Crystal  Symmetry  Theory  Linear thermal expansivity α averaged from 300 K to 1000 K using the PBEsol functional [×10⁻⁶ K⁻¹]  Orientationally averaged linear TEC α at room temperature (GGA-PBEsol) [×10⁻⁶ K⁻¹]  PBEsol Grüneisen parameter γ at room temperature  Isochoric thermal pressure coefficient at room temperature calculated with the PBEsol functional [MPa/K]
CaCeHg$_{2}$ intermetallic  Fm-3m, #225  PBEsol, quasi-harmonic to first order  16.8  15.8  1.54  2.52